[r2SCAN-D4/SMD//B3LYP-D4] the aqueous cleavage of the In-O bond of In(OH)2(H2O)-OSi(OH)3 (a cluster model of a silicate of In) by HF with H3O⁺, 3 further explicit waters, etchant at 1 mol/L, its parts already together, a path on which the metal first binds the new group (remark: this method missed its lab check; includes the metal's uptake of water; the metal may hold too few waters; forms with a further bridge, which can be much lower, were left out): Gibbs energy of the product complex relative to the separated reactants (25 °C) = -96.8 kJ/mol
[PBEsol ΔSCF on r2SCAN geometries] α-quartz germanium dioxide (P3_121), aluminum dopant on a germanium site next to a phosphorus dopant on a germanium site, charge 0, atom: Al with 4 O at 1.72 to 1.81 Å, part of the defect (remark: such values missed their lab check, which had only other elements): core-level Al 2p binding-energy shift (relative to Al on Ge's site at charge -1) = 1.06 eV
[BEEF-vdW on rev-vdW-DF2 geometries] bare wurtzite ZnO(10-10), ordered monolayer of the sulfonic acid C4H10O3S (R-SO3H → RSO3* + H*, R = butyl, H* on a surface anion) (remark: not checked against measurements; a small difference, which magnifies errors): reaction energy per added molecule (on going from 2.39 to 2.98 per nm², negative if favourable) = -3.0 eV, reaction energy per added molecule (on going from 2.98 to 3.98 per nm², negative if favourable) = -1.4 eV
[DD-r2SCAN] 4H-silicon carbide (P6_3mc), scandium dopant on a silicon site next to a missing carbon atom, on a hexagonal C lattice site and a quasi-cubic Si lattice site, total spin moment 0 μB in the -1 charge state and 1 μB in the -2 charge state (remark: the spin is unsure; a lower electronic state was found; such values missed their lab check): vertical emission energy if radiative (electron capture at charge -1) = 0.22 eV, vertical photoionization energy (electron release from charge -2) = 1.21 eV, vertical emission energy if radiative (hole capture at charge -2) = 2.29 eV, vertical photoionization energy (hole release from charge -1) = 3.28 eV
[r2SCAN + a Boltzmann size-effect model] LiIr3 (Imm2), (110) surface orientation, [001] transport direction, no grain boundaries, purely diffuse surface scattering (remark: not checked against measurements; its bulk resistivity comes from a calculation that missed its lab check): thin-film resistivity at 295 K (5 nm thick) = 26.8 μΩ cm, thin-film resistivity at 295 K (10 nm thick) = 21.8 μΩ cm, thin-film resistivity at 295 K (20 nm thick) = 19.4 μΩ cm
[HSE06 ΔSCF on r2SCAN geometries] Ga-Zn-O in the amorphous phase (Ga:Zn at. ratio 5:1), O atom (neighbours Ga at 1.87 Å (which has 5 O), Zn at 1.90 Å (3 O), Ga at 1.92 Å (6 O)), quenched sample no. 4, free of defects (remark: not checked against measurements; a learned potential made the glass): core-level O 1s binding-energy shift (relative to its element's mean in the defect-free film) = -0.34 eV
[r2SCAN on r2SCAN+rVV10 geometries] fluorosilicate glass (SiOF) with 7% F (modelled as Si36F8O68), reaction Si-O + H2S → Si-SH + H-O of one molecule with one Si-O bond, at one 1.62 Å bond picked for a low transition state, with the attacked Si bonded to 1 F and 3 O, and the leaving O to 2 Si at an angle of 122° to the bond (remark: not checked against measurements; the glass is a bond-switching model): energy of the molecule beside the bond before it reacts (relative to the free gas and the empty glass) = 0.28 eV
[HSE06-D3(BJ)//r2SCAN+rVV10 with a CCSD(T) cluster correction] Si(110):H (1 H per top Si), etch step (*Si)(*SiH)2SiH + Br(g) → (*Si)(*SiH)2Si• + HBr(g) (Br• taking H), 1.25 nm² surface cell (remark: this method missed its lab check on barriers; no saddle was found; semilocal DFT tends to lower or remove radicals' barriers): overall barrier (largest rise from any state to a later one, desorption included) = 0.13 eV
[r2SCAN on HSE06 geometries] alpha-alumina, platinum dopant on an aluminum site, charge -2, spin 1/2, about C1 symmetry, nucleus: O with 3 Al at 1.79 to 1.88 Å and 1 Pt at 2.12 Å, 2.12 Å from the atom with the most spin (remark: this charge is never the stable one; in a test radical the isotropic part was over 25% off the all-electron value): isotropic ¹⁷O hyperfine coupling a = -60.8 MHz, axial ¹⁷O hyperfine coupling b (A∥ = a + 2b) = -16.7 MHz
[r2SCAN+rVV10] hydroxylated α-cristobalite SiO2(101) (4.9 OH/nm², single silanols), etch step (*O)3SiF + HF(g) + H2O(g) → (*O)2SiF2 + *OH + H2O(g) (HF breaking the Si-O back bond, with H2O as the proton's relay; biaxially strained by -4%), 1.50 nm² surface cell (remark: this method missed its lab check on barriers; a better way to the gas may need less): overall barrier (largest rise from any state to a later one, desorption included) = 1.46 eV
[r2SCAN+rVV10] hydroxylated m-HfO2(-111) with 2.3 terminal and 2.3 bridging OH groups per nm², reaction O-H* + SiPh(OMe)3 → O-SiPh(OMe)2* + MeOH (first ligand exchange), 1.31 nm² surface cell (remark: this method missed its lab check on barriers; a higher saddle may lie on the way; the saddle covers only a later part of the step; the saddle covers only part of the step): reverse barrier (from the adsorbed products) = 1.51 eV
[r2SCAN] Ga2O3 (amorphous), O atom (bonded to 3 Ga at 1.85 to 1.93 Å) (the higher in coupling of 2 such), quenched sample no. 6, free of defects (remark: such values missed their lab check; a learned potential made the glass): quadrupole coupling C_Q of ¹⁷O = 5.14 MHz, field-gradient asymmetry η = 0.58
[HSE06] tetragonal rutile tin dioxide, iron dopant on a tin site, most stable configuration of each charge state (remark: the supercell may bias an open shell's anisotropy; not checked against measurements): lowest principal value of the elastic dipole (positive if it expands the crystal) (charge -1, Fermi level at the valence band top) = -4.7 eV, middle principal value of the elastic dipole (positive if it expands the crystal) (charge -1, Fermi level at the valence band top) = -3.4 eV, highest principal value of the elastic dipole (positive if it expands the crystal) (charge -1, Fermi level at the valence band top) = -1.0 eV
[RPBE ΔSCF on r2SCAN+rVV10 geometries] adsorbate-free Al(111), W atom (in Cl4W; bonded to 4 Cl, and to 4 Al of the surface) of the adsorbed product of the step WCl5 → WCl4* + Cl*, surface concentration Γ = 0.91 nm⁻² (remark: not checked against measurements; the product may have lower forms; about the mean of a spin-split line; less sure for a transition metal in a compound): core-level W 4f7/2 binding-energy shift (relative to W bonded to 6 F in gaseous WF6, after adding the adsorbate-free surface's work function) = -9.65 eV
[r2SCAN on HSE06 geometries] HZO (Pc), aluminum dopant on a zirconium site next to an aluminum dopant on a zirconium site, polar orthorhombic phase, Hf and Zr in alternate (001) planes, charge -1, spin 1/2, about C1 symmetry, nucleus: Zr with 7 O at 2.04 to 2.32 Å, 3.55 Å from the atom with the most spin (remark: this charge is never the stable one): quadrupole coupling eQVzz/h of ⁹¹Zr = -20.4 MHz, net spin on the atom (in its Voronoi cell) = 0.001 electrons
[LC-ωPBE-D3(BJ)/SMD//B3LYP-D4 with no outer waters and a literature proton hydration energy] ionization of [Pt(C2H7NO)(H2O)2]²⁺ in water to H⁺ and the conjugate base [Pt(C2H6NO)(H2O)2]⁺, ligand, in any protonation state: ethanolamine (remark: the same calculation in ωB97M-V/SMD missed its lab check; the method's mean absolute error on like measurements is 4.1 log units): pKa at 25 °C = 1.4
[r2SCAN+rVV10] shorted capacitor of polar (Pca21) Hf0.5Zr0.5O2 (001) on Ti-ended TiN(111) and under Mo(110), 8 cation planes thick, ordered alloy, rock-salt TiN and bcc Mo strained to fit the film, abrupt single-domain model, polarization counted from cubic fluorite, polarized toward the top interface (remark: not checked against measurements): out-of-plane zero-field polarization of the structure in the film's middle (counted from cubic fluorite) = 60.1 μC/cm², electric displacement field in the film's middle = 61.6 μC/cm², out-of-plane strain in the film's middle (relative to the bulk at the same in-plane lattice) = -0.3 %, mean out-of-plane polar cation-anion offset in the bulk = 0.29 Å
[r2SCAN ΔSCF] TiN(001)–amorphous SiO2–TiN(001) junction with O added at an areal density of 1.7 nm⁻², O atom (bonded to 1 Si at 1.61 Å and 1 Ti at 1.89 Å with an angle of 116°; 4.2 Å from the defect's centre; 1.9 Å into the amorphous SiO2 from the electrode's outer plane) at La on Si's site (2.9 Å into the amorphous SiO2 from the electrode's outer plane) in a stack (remark: atoms' shifts narrowly missed their lab check; one small model of the interface; atoms move off their sites; the shift's zero is unsure by a few tenths of an eV): core-level O 1s binding-energy shift (relative to the mean line 3 to 5.5 Å from the metal in the amorphous SiO2 without the defect) = -2.59 eV
[r2SCAN with HSE06 band edges] luzonite Ga3AlAs4 (P-43m), Hf on Ga's site, an ordered alloy (remark: spin-orbit coupling matters here, and is left out; less sure for a partly filled d or f shell; this method missed its lab check): transition level above valence band (+1/0) = 1.33 eV, transition level below conduction band (+1/0) = 0.34 eV
[ωB97M-V/SMD//B3LYP-D4] Si(OH)3–NHSi(CH3)3 + H2O (aqueous Si–N cleavage assisted by H3PO4, SiCN cluster model), 3 additional explicit water molecules, 1 M etchant, associative mechanism (remark: this method missed its lab check): electronic energy of the product complex relative to the separated reactants = -132.3 kJ/mol
[optB88-vdW//rev-vdW-DF2] the reaction HCOOH* → COOH* + H* on Mo(110) precovered with 10.7 CO per nm², 1.12 nm² cell (remark: the same calculation in rev-vdW-DF2 missed its lab check on clean surfaces' barriers; the barrier may be too high, as the path starts above the reactants' lowest state; any barrier to entering the layer is left out): energy of the transition state relative to the gas-phase reactant = 0.34 eV
[r2SCAN] a-In–Ga–Zn–O with cation ratio In:Ga:Zn = 3:1:1, Zn atom (bonded to 4 O; 2.24 Å from the defect) at an O vacancy holding one H (charge -1; as H on metal; the missing O was bonded to 2 In and 2 Zn; nearest metals Zn at 1.7 Å, In at 1.9 Å, Zn at 2.2 Å, In at 2.4 Å and Zn at 3.3 Å) (remark: not checked against measurements; a learned potential made the glass; it may ionize in a larger cell; metals trap two of the electrons, and in HSE06 such forms are almost never as stable as charge +1; without the cell's charged background, about 0.2 eV higher per unit of positive charge; with the core hole its sign may differ): initial-state Zn 1s binding-energy shift (relative to its element's mean in the defect-free film) = 0.23 eV, initial-state Zn 1s binding-energy shift (relative to the same atom without the defect) = -0.10 eV
[r2SCAN-D4/SMD//B3LYP-D4 with no outer waters] aqueous conversion of [Fe(C2H7NO)(OH)(H2O)2]⁺ (distorted trigonal bipyramidal, quintet, ligand bound by 1 alcohol OH and 1 amine N, protonated at coordinated alcohol O) to [Fe(C2H7NO)(OH)(H2O)4]⁺ (octahedral, quintet, ligand bound by 1 amine N, protonated at alcohol O), balanced by liquid water; ligand, in any protonation state: ethanolamine (remark: not checked against measurements): standard Gibbs energy change at 25 °C = 1.3 kJ/mol
[r2SCAN+rVV10 on rev-vdW-DF2 geometries] bare Au(111) substrate, ordered monolayer of the phosphonic acid C7H9O3P (R-PO(OH)2 → RPO3H* + ½ H2, R = benzyl) (remark: this kind of calculation missed its lab check; without the herringbone reconstruction): packing density with the lowest energy per molecule (out of 3.43, 3.92 and 4.58) = 3.43 molecules/nm²
[PBEsol on r2SCAN+rVV10 geometries] W(110)/w-Al0.67Sc0.33N(0001)/W(110) capacitor in short circuit, 8 cation planes thick, ordered alloy with zigzag chains of the rarer cation, bcc W strained to fit the film, abrupt single-domain model, with 1 N added for each outermost cation at its top interface, polarized toward the top interface (remark: not checked against measurements; includes any change in the interface's reconstruction): energy change from the stoichiometric interface (relative to N2 at 0 K, uncorrected) = -1.85 eV per N added
[optB86b-vdW on r2SCAN geometries] Mo2C (Pbcn), interstitial Mg (remark: not checked against measurements): solution energy (against bulk Mg) = 5.47 eV
[r2SCAN+rVV10 with HSE06 band edges] BiSbTe3 (P2/m), La on Sb's site, an ordered alloy (remark: this method missed its lab check): only stable charge = 0.00 e
[r2SCAN+rVV10] β-Si3N4(0001) surface terminated with 6.0 NH2 and 6.0 NH per nm², band of the rock of BH2 bonded to B and N (one mode per cell) at the reacting site after the step N-H* + B2H6 → N-B2H5* + H2, cell area 1.5 nm² (remark: such values missed their lab check in r2SCAN+rVV10; the product may have lower forms): harmonic wavenumber = 948 cm-1
[r2SCAN ΔSCF on r2SCAN+rVV10 geometries] AlN (0001) face with adsorbed fluorine (F/top-layer Al atomic ratio = 0.75), surface Al atom (bonded to 3 N, and to N of the adsorbate; 1.7 Å below the adsorbate-free surface's top heavy atom) beside intact adsorbed HNMe2, surface concentration Γ = 1.00 nm⁻² (remark: its lab check passed, but had no case like this; the slab has an unscreened polarization field; a bond of the surface opens): final-state (screening) part of the Al 2p3/2 shift (relative to the substrate's own line) = 0.15 eV
[PBE0-D3(BJ)//ωB97X-D3(BJ)] intermediate in the gas-phase formation of Ti(CH3)3Br and Al(CH3)2Br from Ti(CH3)2Br2 and Al(CH3)3 via ligand exchange, singlet state, old and new bonds both present (remark: not checked against measurements): enthalpy at 298 K relative to the separated reactants = -33.4 kJ/mol
[PBE0-D3(BJ)//ωB97X-D3(BJ)] oxidative addition reaction IrCl3 + N2H4 → Ir(NH2)2Cl3 in the gas phase (remark: the same calculation in ωB97M-V missed its lab check on activation energies; DFT didn't confirm the whole path; part of the path wasn't followed, so the barrier may be higher; strong spin-orbit coupling is left out): transition-state enthalpy at 298 K (relative to the separated reactants, singlet path, step 2 of 2) = -138.7 kJ/mol
[r2SCAN] rhodium silicide (Pnma), free-standing 0.84 nm diameter [001] nanowire, wire stoichiometry Rh13Si13, 26 atoms in the 1D unit cell (remark: this method missed its lab check on elements' work functions; partly reconstructed from the ideal cut): work function = 4.67 eV